Simulation summary

Crystal; Symmetry; Theory; Speed of sound (shear waves, polycrystal) [km/s]; Debye temperature from elastic wave velocities [K]
GaAlSTeSe; P1, No. 1; PET-OMat-S (machine-learned potential); 2.092; 227.5
K6PbGeSe6; Cm, No. 8; PET-MAD-S 1.6 (machine-learned potential); 1.685; 172.6
ScGaBi2S6; Pm; PBE0; 1.909; 215.8
iron ruthenium boride FeRuB2; Imm2, No. 44; r2SCAN; 4.428; 696.6